Computed values

At the LDA+SOC level, tetragonal USbBi in P4/nmm (under biaxial strain of +1.2% in the (001) plane) shows a magnetic moment per atom of 0.0 μ_B/atom.